First-principles data

- (111)B-oriented InAs with a clean 2×2 surface, reaction PH2C(CH3)3(g) → PHC(CH3)3* + H* (dissociative adsorption) at two atoms of one trimer (bare As and bare As), in-plane supercell area 1.92 nm²: r²SCAN+rVV10 zero-point correction to the activation barrier (from the adsorbed state) -0.04 eV, zero-point correction to the transition-state energy (relative to the separated reactants) -0.03 eV, zero-point correction to the adsorption energy before reaction 0.01 eV, zero-point correction to the reaction energy (from the separated reactants to the product) -0.02 eV
- hydrogen interstitial near the interface between orthorhombic HfO2(100) and amorphous SiO2, amorphous SiO2 layer, 1.0 Å away from interface 2, bonded to 1 oxygen when the charge is +1, and to 1 hafnium and 1 silicon when it is -1: TASK (remark: one site in one model; shallow levels aren't counted) stable charge with the Fermi level at the VBM of orthorhombic HfO2 1 e, stable charge with the Fermi level at the CBM of orthorhombic HfO2 -1 e
- TiAlN2 [I41/amd], interstitial C, C takes a site of N and pushes that atom out, under 1 bar each of CH4 and H2, if no compound forms: r²SCAN+rVV10 on rescaled r²SCAN geometries (remark: not checked against measurements) log10 of the solubility in C atoms per host atom (100 °C) -70.9, log10 of the solubility in C atoms per host atom (400 °C) -37.0, log10 of the solubility in C atoms per host atom (800 °C) -21.1
- interstitial Au solute atom in hydrogenated amorphous silicon carbonitride SiCN:H (39% H), cell average, taking the minimum-energy configuration from each cell: HSE06 on r²SCAN geometries (remark: not checked against measurements; the glass is a bond-switching model) transition level above valence band (+1/-1) 1.99 eV